Within PBE+D3, a neutral Al vacancy (6-fold site) in theta-Al2O3 (C2/m) (30-atom cell, Al-rich) (remark: doubtful: it includes the strain energy of another functional's geometry) is found to have a formation energy of 12.35 eV.